Calculated properties

Calculations on Ti5CN4 [#71] with SevenNet-0 (machine-learned potential) yield a formation energy of -1.6 eV/atom. Calculations on CaMgSiCO6 [#146] with PBE+D4 (remark: doubtful: it includes the strain energy of another functional's geometry) yield a formation energy of -2.5 eV/atom. Calculations on TiMoN2 [#187] with LDA yield a density of states within about 0.4 eV of the Fermi level of 0.338 states/eV per atom. Calculations on Hg3ZnSeSTe2 [#8] with Stillinger-Weber (force field) yield a shear modulus (Hill average) of 18.11 GPa, a Young's modulus (Hill average) of 48.91 GPa, a highest zone-centre vibration of the computed cell of 401.1 cm⁻¹, an energy of mixing from Hg3ZnSe2Te2 and Hg3ZnS2Te2 in the Cm structure of 3.462 meV/atom, a Poisson's ratio (Hill average) of 0.350 and a longitudinal speed of sound in a polycrystal of 3.226 km/s. With HSE03, we obtain for Y2Hf2O7(0 1 0) [#12] (film thickness 9.4 Å) a computed smallest direct gap of 4.889 eV. With rev-vdW-DF2, we obtain for a sheet of WMoO6 [Pm] (1 layer) (remark: doubtful) an electron affinity of 7.2 eV. Calculations on ordered Si2.5Ge0.5N4 [#166] with PBEsol yield a formation energy of -1.0 eV/atom. Calculations on Si5C3SnGe [#8] with r2SCAN yield a density of 4.106 g/cm³, a mean distance to the nearest neighbour of 1.990 Å, a lattice constant a of 12.73 Å, a lattice constant b of 3.187 Å, a lattice constant c of 9.112 Å and a β of the conventional cell of 126.4 °.